At the r2SCAN+rVV10 level, orthorhombic AcLuS3 (Cmcm) shows a magnetic moment of 0.00 Bohr magnetons per atom.

At the PBE level, triclinic ZnRb4O3 (P-1) shows a magnetic moment of 0.00 Bohr magnetons per atom.

At the r2SCAN+U level, Co2O(PO4) (P4122) shows a magnetic moment of 0.00 Bohr magnetons per atom.

At the r2SCAN level, MoNiSi (Cmcm) shows a magnetic moment of 0.00 Bohr magnetons per atom.

At the PBE level, CeRh2Ag (P4/mmm) shows a magnetic moment of 0.00 Bohr magnetons per atom.

At the PBE level, trigonal Pt2Li7As3 (P3m1) shows a magnetic moment of 0.00 Bohr magnetons per atom.

According to PBE, cubic silver(II,III) oxide (Ag3O4) (Fm-3m) has a magnetic moment of 0.00 Bohr magnetons per atom.

At the r2SCAN level, monoclinic Na4GeO3 (Cc) shows a magnetic moment of 0.00 Bohr magnetons per atom.

At the r2SCAN level, tetragonal SnMnIr2 (I4/mmm) shows a magnetic moment of 0.00 Bohr magnetons per atom.

At the r2SCAN level, orthorhombic AuCaLi (Pnma) shows a magnetic moment of 0.00 Bohr magnetons per atom.

According to r2SCAN+D4, defect chalcopyrite ZnGa2S4 (I-4) has a magnetic moment of 0.00 Bohr magnetons per atom.

According to PBE, trigonal IrCo3Ta2 (P-3m1) has a magnetic moment of 0.00 Bohr magnetons per atom.

At the r2SCAN level, trigonal CsOsP2O8 (P-3) shows a magnetic moment of 0.00 Bohr magnetons per atom.

At the r2SCAN+rVV10 level, rhombohedral DyAg2LiCl6 (R3) (remark: 4f moments left out) shows a magnetic moment of 0.00 Bohr magnetons per atom.

According to r2SCAN, monoclinic In5Pt11 (P2/m) has a magnetic moment of 0.00 Bohr magnetons per atom.

At the r2SCAN level, hexagonal Ta2ScN3 (P63/mmc) shows a magnetic moment of 0.00 Bohr magnetons per atom.

At the r2SCAN level, monoclinic MnNdGe3 (Cm) (remark: 4f moments left out) shows a magnetic moment of 0.00 Bohr magnetons per atom.

According to r2SCAN+rVV10, tetragonal HgTlF2 (P4/nmm) has a magnetic moment of 0.00 Bohr magnetons per atom.

According to PBE, hexagonal Ti7Zr2O9 (P-62m) has a magnetic moment of 0.00 Bohr magnetons per atom.

According to r2SCAN+rVV10, rhombohedral IrSiTe3 (R-3) has a magnetic moment of 0.00 Bohr magnetons per atom.

At the r2SCAN+U level, orthorhombic CrBa2F6 (Cmce) (remark: the magnetic order is undecided) shows a magnetic moment of 0.44 Bohr magnetons per atom.

According to PBE, orthorhombic MnSc5Si2 (Cmcm) has a magnetic moment of 0.00 Bohr magnetons per atom.

According to r2SCAN+U, hexagonal FeCsSiO4 (P63) has a magnetic moment of 0.00 Bohr magnetons per atom.

At the r2SCAN level, tetragonal Ag2B3AsS8 (P-4) shows a magnetic moment of 0.00 Bohr magnetons per atom.